iridium monosilicide in contact with In2AsP (001) | r²SCAN with HSE06 band edges (remark: this method failed a lab check: a barrier's change between two contacts on one III–V crystal; this method failed a lab check: a barrier's change between two nitrides or other such compounds on Si or Ge) | electron Schottky barrier 0.05 eV | hole Schottky barrier 0.70 eV
P213 CoSi(100) on P212121 BaSiO3(001) | r²SCAN+rVV10 with HSE06 band edges (remark: this method failed a lab check: a barrier's change between two metals on one substrate) | electron Schottky barrier 2.00 eV | hole Schottky barrier 4.46 eV
I4/mcm Pt3Ge(101) on Pnma Sr2Sn(100) | r²SCAN+rVV10 with HSE06 band edges (remark: this method failed a lab check: a barrier's change between two metals on one substrate) | electron Schottky barrier 0.52 eV | hole Schottky barrier 0.01 eV
scandium arsenide (100)/titanium trisulfide (001) | r²SCAN+rVV10 with HSE06 band edges (remark: this method failed a lab check: a barrier's change between two metals on one substrate) | electron Schottky barrier 0.20 eV | hole Schottky barrier 0.88 eV
tantalum hemicarbide (10-10)/lanthanum oxysulfide (01-11) | r²SCAN+rVV10 with HSE06 band edges (remark: this method failed a lab check: a barrier's change between two metals on one substrate) | electron Schottky barrier 0.67 eV | hole Schottky barrier 3.41 eV
I4/mmm MoSi2(001) on Fm-3m Rb2PbCl6(100) | r²SCAN+rVV10 with HSE06 band edges (remark: this method failed a lab check: a barrier's change between two metals on one substrate) | electron Schottky barrier 0.37 eV | hole Schottky barrier 1.90 eV
bismuth (0001) deposited on boron nitride (0001) (layered boron nitride structure) | r²SCAN+rVV10 with HSE06 band edges | electron Schottky barrier 2.99 eV
Ba on InAlP2(110) | r²SCAN with HSE06 band edges (remark: this method failed a lab check: a barrier's change between two contacts on one III–V crystal; this method failed a lab check: a barrier's change between two nitrides or other such compounds on Si or Ge) | electron Schottky barrier 0.77 eV | hole Schottky barrier 1.47 eV
NbRh in contact with CdZnTe2 (110) | r²SCAN with HSE06 band edges (remark: this method failed its lab check) | electron Schottky barrier 0.72 eV | hole Schottky barrier 0.75 eV
LuSi on InGaP2(001) | r²SCAN with HSE06 band edges (remark: this method failed its lab check) | electron Schottky barrier 0.70 eV | hole Schottky barrier 1.03 eV
nickel monoaluminide (110)/ML platinum disulfide | r²SCAN+rVV10 with HSE06 band edges (remark: the sheet didn't stay whole; this method failed a lab check: a barrier's change between two contacts, against spectra) | electron Schottky barrier 1.265 eV | hole Schottky barrier 1.385 eV
titanium trialuminide (112)/gadolinium aluminate (001) | r²SCAN+rVV10 with HSE06 band edges (remark: this method failed a lab check: a barrier's change between two metals on one substrate; 4f levels left out) | electron Schottky barrier 2.43 eV | hole Schottky barrier 4.40 eV
HfOs on β-Ga2O3(001) | r²SCAN with HSE06 band edges (remark: this method failed its lab check) | electron Schottky barrier 0.37 eV | hole Schottky barrier 3.82 eV
nickel antimonide in contact with gallium phosphide (100) | r²SCAN with HSE06 band edges (remark: this method failed a lab check: a barrier's change between two contacts on one III–V crystal; this method failed a lab check: a barrier's change between two nitrides or other such compounds on Si or Ge) | electron Schottky barrier 1.32 eV | hole Schottky barrier 0.92 eV
chromium (110) deposited on sodium tantalate (001) (orthorhombic perovskite type) | r²SCAN+rVV10 with HSE06 band edges | electron Schottky barrier -0.05 eV
Pnnm CuSe2(001) on 4H SiC(10-10) | r²SCAN+rVV10 with HSE06 band edges (remark: this method failed a lab check: a barrier's change between two metals on one substrate) | electron Schottky barrier 1.94 eV | hole Schottky barrier 1.20 eV
trinickel silicide in contact with H-terminated diamond (110) | r²SCAN with HSE06 band edges (remark: this method failed its lab check) | electron Schottky barrier 4.85 eV | hole Schottky barrier 0.44 eV
LaS on InP(001) | r²SCAN with HSE06 band edges (remark: this method failed its lab check) | electron Schottky barrier 0.75 eV | hole Schottky barrier 0.58 eV
P63/mmc Ta2GaC(0001) on Fm-3m LiBr(100) | r²SCAN+rVV10 with HSE06 band edges (remark: this method failed a lab check: a barrier's change between two metals on one substrate) | electron Schottky barrier 1.96 eV | hole Schottky barrier 4.17 eV
FeCo (110)/orthorhombic strontium zirconate (001) | r²SCAN+rVV10 with HSE06 band edges (remark: this method failed a lab check: a barrier's change between two metals on one substrate) | electron Schottky barrier 0.94 eV | hole Schottky barrier 4.37 eV
platinum ditelluride/ML tin monoxide | r²SCAN+rVV10 with HSE06 band edges (remark: this method failed a lab check: a barrier's change between two contacts, against spectra) | electron Schottky barrier 2.013 eV | hole Schottky barrier 1.976 eV
Re2P on ZnO(10-10) | r²SCAN with HSE06 band edges (remark: this method failed its lab check) | electron Schottky barrier 0.30 eV | hole Schottky barrier 2.20 eV
lead (111) deposited on tantalum pentoxide (100) (B-type pentoxide type) | r²SCAN+rVV10 with HSE06 band edges | electron Schottky barrier 0.44 eV
palladium in contact with zinc oxide (000-1) | r²SCAN with HSE06 band edges (remark: this method failed its lab check) | electron Schottky barrier 0.82 eV | hole Schottky barrier 1.68 eV [experiment: Pd on ZnO: Schottky barrier for electrons = 0.68 eV ((000-1) face, remote oxygen plasma cleaned, ideality factor 1.2, C-V)]